vapor-phase conversion of RhCl(CO)2 into RhH(NH2)Cl(CO)2 via NH3 oxidative addition / transition-state theory with Eckart tunneling on ωB97M-V//ωB97X-D3(BJ) (remark: this method missed its lab check on rates; may be far slower at low pressure; the pair may be trapped as a complex) / log10 of the high-pressure-limit rate constant (cm³ molecule⁻¹ s⁻¹) at 100 °C: -22.2 / log10 of the high-pressure-limit rate constant (cm³ molecule⁻¹ s⁻¹) at 200 °C: -20.4 / log10 of the high-pressure-limit rate constant (cm³ molecule⁻¹ s⁻¹) at 300 °C: -19.2 / log10 of the high-pressure-limit rate constant (cm³ molecule⁻¹ s⁻¹) at 400 °C: -18.3
gas-phase oxidative addition Ru(C2H5)Cp(CO) + H2O → RuH(C2H5)Cp(OH)(CO) / transition-state theory with Eckart tunneling on PW6B95-D3(BJ)//ωB97X-D3(BJ) (remark: the same calculation in ωB97M-V missed its lab check on rates; may be far slower at low pressure) / log10 of the high-pressure-limit rate constant (cm³ molecule⁻¹ s⁻¹) at 100 °C: -28.7 / log10 of the high-pressure-limit rate constant (cm³ molecule⁻¹ s⁻¹) at 200 °C: -25.5 / log10 of the high-pressure-limit rate constant (cm³ molecule⁻¹ s⁻¹) at 300 °C: -23.3 / log10 of the high-pressure-limit rate constant (cm³ molecule⁻¹ s⁻¹) at 400 °C: -21.8
gas-phase reaction WOF4 + CH3OH → WO(CH3O)F3 + HF / transition-state theory with Eckart tunneling on r2SCAN-D4//ωB97X-D3(BJ) (remark: the same calculation in ωB97M-V missed its lab check on rates) / log10 of the high-pressure-limit rate constant (cm³ molecule⁻¹ s⁻¹) at 100 °C: -13.3 / log10 of the high-pressure-limit rate constant (cm³ molecule⁻¹ s⁻¹) at 200 °C: -13.4 / log10 of the high-pressure-limit rate constant (cm³ molecule⁻¹ s⁻¹) at 300 °C: -13.5 / log10 of the high-pressure-limit rate constant (cm³ molecule⁻¹ s⁻¹) at 400 °C: -13.5
the gas-phase protolysis Ni(tmeda)Cl2 + HCOOH → Ni(tmeda)(HCOO)Cl + HCl, tmeda: tetramethylethylenediamine / transition-state theory with Eckart tunneling on ωB97M-V//ωB97X-D3(BJ) (remark: this method missed its lab check on rates) / log10 of the high-pressure-limit rate constant (cm³ molecule⁻¹ s⁻¹) at 100 °C: -16.6 / log10 of the high-pressure-limit rate constant (cm³ molecule⁻¹ s⁻¹) at 200 °C: -16.3 / log10 of the high-pressure-limit rate constant (cm³ molecule⁻¹ s⁻¹) at 300 °C: -16.1 / log10 of the high-pressure-limit rate constant (cm³ molecule⁻¹ s⁻¹) at 400 °C: -15.9
oxidative addition step Rh(acac)(CO) (g) + SiH2Cl2 (g) → Rh(SiH2Cl)(acac)Cl(CO) (g), acac: acetylacetonate / transition-state theory with Eckart tunneling on PBE0-D3(BJ)//ωB97X-D3(BJ) (remark: the same calculation in ωB97M-V missed its lab check on rates; in ωB97M-V at 300 °C it's limited by collisions, so only an upper bound; overstated, as the saddle lies below the reactants; may be far slower at low pressure) / log10 of the high-pressure-limit rate constant (cm³ molecule⁻¹ s⁻¹) at 100 °C: -9.6 / log10 of the high-pressure-limit rate constant (cm³ molecule⁻¹ s⁻¹) at 200 °C: -9.5 / log10 of the high-pressure-limit rate constant (cm³ molecule⁻¹ s⁻¹) at 300 °C: -9.5 / log10 of the high-pressure-limit rate constant (cm³ molecule⁻¹ s⁻¹) at 400 °C: -9.5
vapor-phase conversion of AlH(CH3)2 and SiH2I2 into Al(CH3)2I and SiH3I by exchange of ligands / transition-state theory with Eckart tunneling on PBE0-D3(BJ)//ωB97X-D3(BJ) (remark: not checked against measurements; overstated, as the saddle lies below the reactants) / log10 of the high-pressure-limit rate constant (cm³ molecule⁻¹ s⁻¹) at 100 °C: -13.1 / log10 of the high-pressure-limit rate constant (cm³ molecule⁻¹ s⁻¹) at 200 °C: -13.4 / log10 of the high-pressure-limit rate constant (cm³ molecule⁻¹ s⁻¹) at 300 °C: -13.7 / log10 of the high-pressure-limit rate constant (cm³ molecule⁻¹ s⁻¹) at 400 °C: -13.8
gas-phase protolysis Pt(MeCp)(CH3)3 + N2H4 → Pt(NH2NH)(MeCp)(CH3)2 + CH4 / transition-state theory with Eckart tunneling on r2SCAN-D4//ωB97X-D3(BJ) (remark: the same calculation in ωB97M-V missed its lab check on rates) / log10 of the high-pressure-limit rate constant (cm³ molecule⁻¹ s⁻¹) at 100 °C: -35.8 / log10 of the high-pressure-limit rate constant (cm³ molecule⁻¹ s⁻¹) at 200 °C: -31.7 / log10 of the high-pressure-limit rate constant (cm³ molecule⁻¹ s⁻¹) at 300 °C: -28.8 / log10 of the high-pressure-limit rate constant (cm³ molecule⁻¹ s⁻¹) at 400 °C: -26.7
gas-phase abstraction pathway from MoBr4 + SiH3 to MoBr3 + SiH3Br / transition-state theory with Eckart tunneling on PW6B95-D3(BJ)//ωB97X-D3(BJ) (remark: not checked against measurements; in ωB97M-V at 300 °C it's limited by collisions, so only an upper bound; overstated, as the saddle lies below the reactants) / log10 of the high-pressure-limit rate constant (cm³ molecule⁻¹ s⁻¹) at 100 °C: -9.4 / log10 of the high-pressure-limit rate constant (cm³ molecule⁻¹ s⁻¹) at 200 °C: -9.3 / log10 of the high-pressure-limit rate constant (cm³ molecule⁻¹ s⁻¹) at 300 °C: -9.4 / log10 of the high-pressure-limit rate constant (cm³ molecule⁻¹ s⁻¹) at 400 °C: -9.6